First-principles data

DD-RSH-CAM gives the W_i defect in Ge (remark: this charge state isn't settled) a W–Ge nearest-neighbour bond length for charge +2 of 2.48 angstrom. DD-RSH-CAM gives interstitial W in α-GeSe (Pnma) (remark: this charge state isn't settled) a W–Ge nearest-neighbour bond length for charge +3 of 2.55 angstrom, a W–Se nearest-neighbour bond length for charge +2 of 2.49 angstrom, a W–Ge nearest-neighbour bond length for charge +1 of 2.52 angstrom and a W–Se nearest-neighbour bond length for charge -3 of 2.51 angstrom.